According to HSE06, Hf on Ge's site in diamond-cubic Ge (Fd-3m) (neutral, Hf relaxed off the site, like an interstitial beside a vacancy) (remark: rough, as its electronic state depends on the k-points) has a Hf–Ge distance for the 3 nearest Ge atoms among the neighbors of Hf and of its initial site of 2.64 Å, a spring constant for stretching between hafnium and each of the 3 closest germanium atoms adjacent to it or to its initial position of 6.6 eV/Å², a distance r(Hf–Ge) to the 4th–6th closest Ge (counting the neighbours of Hf and those of its starting position) of 2.68 Å, a Hf–Ge stretching force constant for the 4th to 6th nearest Ge among the neighbors of Hf and of its initial site of 5.5 eV/Å², a distance r(Hf–Ge) to the 7th–9th closest Ge (counting the neighbours of Hf and those of its starting position) of 3.04 Å and a Hf–Ge stretching force constant for the 7th to 9th nearest Ge among the neighbors of Hf and of its initial site of 1.8 eV/Å².